DFT results

Calculations on 2H-Ag with PBE yield a density of states within about 0.2 eV of the Fermi energy of 0.289 states/eV per atom and a mean carrier speed at the Fermi energy of 13.43 10⁵ m/s.

With PBE, we obtain for IrPdSi2 (Pmc21) a density of states within about 0.2 eV of the Fermi energy of 0.218 states/eV per atom.

Calculations on Au (Fm-3m) (at 16 GPa) with PW91 yield a density of states within about 0.2 eV of the Fermi energy of 0.267 states/eV per atom, a mean carrier speed at the Fermi energy of 14.10 10⁵ m/s, a direction-averaged Drude plasma frequency of 9.257 eV and a bulk resistivity × MFP, directional mean of 8.211 10⁻¹⁶ Ω m². Experiment gives Au (Fm-3m) at ambient pressure a plasma energy of 9.06 eV (Drude fit to measured dielectric function).

With PBEsol, we obtain for Cd3STe2 (I4/mmm) a density of states within about 0.2 eV of the Fermi energy of 0.246 states/eV per atom.